Calculated properties

Crystal	Space group	System	Functional	Remark	Result
4H-SiC	-	copper substituting for carbon (Cu(C)), Wyckoff position 2a (0, 0, 0.19)	DD-RSH-CAM	further charges may be stable	emission bandwidth at 300 K for electron capture by a center of charge +2 0.46 eV
Mg₂VN₃	Cmc2₁	sulfur substituting for nitrogen (S(N)), 8b position, fractional coordinates 0.15, 0.18, 0.58	r2SCAN with HSE06 band edges	further charges may be stable	spectral width of the emission at T = 300 K (h⁺ capture, initial q = 0) 0.46 eV
Y₃CuO₆	P1̄	nitrogen substituting for oxygen (N(O)), on the 2i (0.15, 0.29, 0.39) site	r2SCAN with HSE06 band edges	-	spectral width of the emission at T = 300 K (h⁺ capture, initial q = -1) 0.47 eV
half-Heusler NbRuSb	-	nitrogen substituting for antimony (N(Sb))	r2SCAN with HSE06 band edges	-	spectral width of the emission at T = 300 K (h⁺ capture, initial q = -1) 0.30 eV
chalcopyrite CdSiP₂	-	oxygen substituting for phosphorus (O(P))	r2SCAN with HSE06 band edges	further charges may be stable	spectral width of the emission at T = 300 K (h⁺ capture, initial q = -1) 0.33 eV
Nb₂P₄O₁₅	P2₁	interstitial lithium atom (Liᵢ)	r2SCAN with HSE06 band edges	-	spectral width of the emission at T = 300 K (h⁺ capture, initial q = 0) 0.56 eV
β-Ga₂O₃	-	arsenic substituting for gallium (As(Ga)), on the 4i (0.34, 0, 0.19) site	r2SCAN with HSE06 band edges	further charges may be stable	spectral width of the emission at T = 300 K (h⁺ capture, initial q = 0) 0.68 eV
ordered AlSb₀.₅As₀.₅	P4̄m2	manganese substituting for aluminum (Mn(Al))	r2SCAN+rVV10 with HSE06 band edges	-	emission bandwidth at 300 K for electron capture by a center of charge 0 0.23 eV
rutile (TiO₂)	-	iron substituting for titanium (Fe(Ti))	r2SCAN with HSE06 band edges	further charges may be stable	emission bandwidth at 300 K for electron capture by a center of charge 0 0.73 eV
ordered BeTe₀.₅Se₀.₅	I4̄2d	arsenic substituting for selenium (As(Se))	r2SCAN with HSE06 band edges	-	emission bandwidth at 300 K for electron capture by a center of charge 0 0.28 eV
Mg₂HgSe₃	Cc	selenium antisite on the mercury site (Se(Hg))	r2SCAN+rVV10 with HSE06 band edges	further charges may be stable	emission bandwidth at 300 K for electron capture by a center of charge +1 0.45 eV
CaAl₂SiO₆	Cc	nitrogen substituting for oxygen (N(O)), Wyckoff position 4a (0.4, 0.09, 0.63)	r2SCAN with HSE06 band edges	-	emission bandwidth at 300 K for electron capture by a center of charge 0 0.84 eV